First-principles data

1. YAlN2 [R-3m, rhombohedral]: AM05 formation energy -1.5 eV/atom
2. InCuO [Cmme, orthorhombic]: PBE (remark: doubtful: it relaxed to a cell whose proportions differ from the given one's by over 8%) formation energy -0.4 eV/atom
3. NbSF2 [P4/mmm, tetragonal]: SevenNet-l3i5 (machine-learned potential) formation energy -2.0 eV/atom
4. Re3SnS6Se2 [Pm, monoclinic]: PBE+D3(BJ) formation energy -0.3 eV/atom
5. GaAlO3 [Cm, monoclinic]: rSCAN (remark: doubtful: it includes the strain energy of another functional's geometry) formation energy -2.7 eV/atom
6. Al2NAs [Pmn21, orthorhombic]: LDA formation energy -0.9 eV/atom
7. FeCo2Ni4Zn [Pmm2, orthorhombic]: MACE-MPA-0 (machine-learned potential) formation energy 0.0 eV/atom
8. GeBi2Se2Te2 [R-3m, rhombohedral]: LDA formation energy -0.1 eV/atom
9. MgMnTe2 [P-4m2, tetragonal]: TPSS (remark: doubtful: it includes the strain energy of another functional's geometry) formation energy -0.5 eV/atom
10. Fe3Pd2 [I4/mmm]: PBEsol (remark: doubtful) formation energy 0.0 eV/atom
11. Rb2LiNi3F12 [C2/m, monoclinic]: PBE+U formation energy -2.4 eV/atom
12. SrCaHfTiO6 [F-43m, cubic]: PW91 (remark: doubtful: it includes the strain energy of another functional's geometry) formation energy -3.3 eV/atom
13. BaHg2CTe [P3m1, trigonal]: LDA formation energy 0.2 eV/atom
14. SrPbZr2O6 [P4/mmm, tetragonal]: SevenNet-0 (machine-learned potential) formation energy -2.8 eV/atom
15. Bi4Nb2Te5Se [P3m1, trigonal]: PBE (remark: doubtful: it includes the strain energy of another functional's geometry) formation energy 0.0 eV/atom
16. SrLa2FeO6 [R-3, rhombohedral]: LDA (remark: doubtful: it includes the strain energy of another functional's geometry) formation energy -2.9 eV/atom